DFT results

A manganese atom occupying a hafnium lattice site in monoclinic HfO₂ (space group P2₁/c) (charge +1, spin 2, about C1 symmetry, nucleus: O with 1 Mn at 2.07 Å and 3 Hf at 2.20 to 2.54 Å, 2.07 Å from the atom with the most spin) was studied in HSE06 hybrid DFT (remark: the ground state is unsure), where its p-projected spin magnetization within the atom's PAW sphere equals 0.058 electrons. the polar Pca2₁ phase of ZrO₂ with 18.8 cat.% Lu and compensating vacancies on 4.69% of O sites (fully relaxed, single Zr₂₆Lu₆O₆₁ SQS) was studied in r2SCAN meta-GGA (remark: not checked against measurements; the polar phase is strongly distorted), where its mean high-frequency relative permittivity equals 4.80. Within rev-vdW-DF2, CH₄ on CH₃-precovered Ru(0001) (6.9 CH₃/nm²) (in-plane cell area 1.02 nm²) is found to have a r(C–H) within the adsorbate of 1.10 angstrom. One He atom in amorphous AlN (at one cell's bottleneck, in a ring of 4 Al and 4 N atoms, centred 1.69 Å from the nearest atom of the undisturbed glass, closest contact He to Al 1.82 Å) was studied in rev-vdW-DF2 on r2SCAN+rVV10 geometries (remark: not checked against measurements; a learned potential made the glass), where its activation energy for permeation, from the gas phase to the top of the easiest path through the glass equals 2.28 eV and its bottleneck energy of the easiest diffusion path through the glass, relative to the most stable site equals 1.65 eV. atomic nitrogen adsorbed on the Si-terminated (210) surface of HfSi (b < c < a setting) was studied in optB88-vdW//rev-vdW-DF2 (remark: the same calculation in rev-vdW-DF2 missed its lab check), where its E_form using NH₃ gas and H₂ gas as references equals -0.60 eV. Vacancy-mediated migration of iron in RuAl (space group Pm3̄m) (replacing aluminum, with an aluminum-site vacancy as its partner) was studied in RPBE on r2SCAN geometries (remark: the same calculation in r2SCAN missed its lab check; the vacancy wasn't relaxed in its final electronic state), where its activation energy of diffusion at a fixed vacancy concentration equals 3.58 eV. an isolated S⁰–Ru⁰ atom pair (lowest potential curve found, separated-atom asymptote set to zero) was studied in scalar-relativistic LDA (remark: not checked against measurements), where its pair interaction energy at an interatomic distance of 2 Å equals -5.668 eV. Within HSE06 hybrid DFT, a pair made of the oxygen self-interstitial and the oxygen self-interstitial in monoclinic ZrO₂ (space group P2₁/c) (charge +1, spin 1/2, about C1 symmetry, nucleus: O with 3 Zr at 2.07 to 2.15 Å and 1 O at 2.24 Å, 2.24 Å from the atom with the most spin) is found to have a ¹⁷O isotropic hyperfine coupling constant of -28.0 MHz, an anisotropic ¹⁷O hyperfine coupling constant b (A∥ = a + 2b) of -26.2 MHz, an e²qQ/h for ¹⁷O of -1.43 MHz, an asymmetry parameter η of 0.75, a Voronoi spin population of the atom of 0.153 electrons and a s-projected spin magnetization within the atom's PAW sphere of 0.004 electrons.